DFT (PBE) gives F₄MnV [Cmmm] an enthalpy of formation of -2.39 eV/atom. r²SCAN+U gives CrCuMnO₆ [P-1] an enthalpy of formation of -1.44 eV/atom. DFT (r2SCAN) gives FeMn₂Si [Cmcm] an enthalpy of formation of -0.22 eV/atom. DFT (r2SCAN) predicts that AlTaZn [Cmcm] has an enthalpy of formation of -0.34 eV/atom. r²SCAN+rVV10 predicts that AgAuBaTe₂ [Pnma] has an enthalpy of formation of -0.87 eV/atom. DFT (r2SCAN) predicts that Ge₂MgOs [P4₂/mnm] has an enthalpy of formation of -0.03 eV/atom. DFT (PBE) gives alpha-zirconium monosilicide [Pnma] an enthalpy of formation of -0.94 eV/atom. Measurements on it find a formation enthalpy of -37 kcal/mol (FeB type, 298 K). r²SCAN+U gives NiCoF6 [P-1] an enthalpy of formation of -1.98 eV/atom. DFT (PBE) predicts that Na3NbS4 [I-43m] has an enthalpy of formation of -1.10 eV/atom. r²SCAN+U predicts that CrKNa₂O₄ [I-42m] has an enthalpy of formation of -1.98 eV/atom. DFT (r2SCAN) gives Li2MgHgAs2 [P-4m2] an enthalpy of formation of -0.63 eV/atom. DFT (r2SCAN) predicts that ilmenite-type lithium metaarsenate has an enthalpy of formation of -1.72 eV/atom.